Simulation summary

At the hybrid DFT (HSE06) level, monoclinic IrSnTe4 (space group C2/m, monoclinic) (+1.5% uniaxial strain along [001]) shows a calculated band gap of 0.00 eV.

According to DFT-PBEsol, tetragonal TaWSi2As2 (space group P4mm, tetragonal) has a bulk elastic modulus of 183 GPa.